Simulation summary

compound  space group  system  theory  remark  surface energy [J/m2]
Zn₂CaSb₂  P3̄m1, No. 164  (101̄1) surface, 13.6 Å film  LDA  doubtful: it includes the strain energy of another functional's geometry  0.43
Cs₂GeBr₆  Fm3̄m, No. 225  (110) surface, 15.1 Å film  HSE03  doubtful: it includes the strain energy of another functional's geometry  0.08
TaLaCa₂O₆  C2/m, No. 12  (010) surface, 8.8 Å film  r2SCAN+D3(BJ)-ATM  doubtful: the cells may differ in a second way, such as a distortion that only some of them made, so their differences needn't come from the stated change  1.54
Ac₂S₂Te  P3̄m1, No. 164  (112̄0) surface, 7.3 Å film  HSE06  -  0.69
Pd₄CoFe  P4/mmm, No. 123  (110) surface, 7.6 Å film  PBEsol  -  2.07
In₂AuNi₂  P4/mbm, No. 127  (100) surface, 3.4 Å film  PET-OMat-S (machine-learned potential)  -  1.16
Pd₃V₂  I4/mmm, No. 139  (110) surface, 3.8 Å film  r2SCAN+D3(BJ)-ATM  doubtful: it includes the strain energy of another functional's geometry  2.40
BaMgO2  P4/nmm  (100) surface, 7.8 Å film  MACE-MPA-0 (machine-learned potential)  -  0.81
VNbO₅  P2₁/m, No. 11  (010) surface, 3.7 Å film  PBEsol+U  doubtful: it includes the strain energy of another functional's geometry  0.64
FeCoScGe₂  I4̄m2, No. 119  (100) surface, 5.8 Å film  PBEsol  -  2.13
SnPtY  P6̄2m, No. 189  (101̄0) surface, 12.9 Å film  LDA  doubtful: it includes the strain energy of another functional's geometry  1.52
CrIr  P4/mmm  (101) surface, 8.6 Å film  SevenNet-0 (machine-learned potential)  -  1.81